## HTT La₂NiO₄, +1.8% [100]/[001] shear strain
MACE-MPA-0 (machine-learned potential) results
remark: not the ground state
energy relative to the unstrained structure: 1.003 meV per atom
shear stress: 1.315 GPa

## Cr₂FeGaN (P4/mmm, #123), biaxially strained by -1.2% in the (001) plane
DFT-PBEsol results
strain component in the direction normal to (001): 0.727 %

## CdCrSi4O10 (P4/ncc), on the lattice of MgCrSi4O10
DFT-PBEsol results
mean nearest-neighbour (NN) spacing: 1.662 angstrom
average nearest-neighbor distance at the 4-coordinate Cd site: 2.223 angstrom

## AuCuGaAl (F-43m, #216)
DFT-r2SCAN results
average volume per atom: 15 Å^3/atom

## Ba₃P₂O₂Se₆ (P-3m1, #164)
DFT-r2SCAN results
theoretical density: 4.454 g/cm³
mean nearest-neighbour (NN) spacing: 2.136 angstrom
lattice constant a: 7.271 angstrom
lattice constant c: 7.978 angstrom
mean first-shell distance ⟨R⟩ for the Se site: 2.210 angstrom

## Ag₂Al₃ (I4/mmm, #139)
EAM (force field) results
average volume per atom: 17 Å^3/atom

## Cd₄HgZnTe₆ (P3m1, #156)
PET-OMAD-S (machine-learned potential) results
remark: without LO-TO splitting
ω_max(Γ): 180 1/cm

## BeMg₃TeS₃ (Amm2, #38)
HSE06+BSE results
median photon energy of the optical transitions: 5.822 eV